Simulation summary

low-density amorphous structure of InGaZnO4 at 5.53 grams per cubic centimetre, O atom (bonded to 1 In and 2 Ga; 3.21 Å from the defect) at interstitial H (charge -1; as H on metal; nearest metals In at 1.8 Å, In at 2.1 Å, Zn at 2.9 Å, In at 3.4 Å and In at 3.5 Å) by HSE06 on r2SCAN geometries (remark: such values missed their lab check; a learned potential made the glass; usually not the lowest form at this charge) -> quadrupole coupling C_Q of ¹⁷O 5.94 MHz